First-principles data

Within RPBE-D3(0) on r2SCAN+rVV10 geometries, a single H<sub>2</sub>O molecule on freestanding single-layer 1H-MoS<sub>2</sub> with a one-ring pore removing three Mo and three S columns (permeation TS) (remark: the gas bonds to the opening on its way, and may stay there; the molecule can also react with the sheet) is found to have a max. antiparallel local moment (PAW sphere, absolute value) of 0.16 Bohr magnetons and a maximum atomic magnetic moment, absolute value integrated over the PAW sphere of 0.16 Bohr magnetons.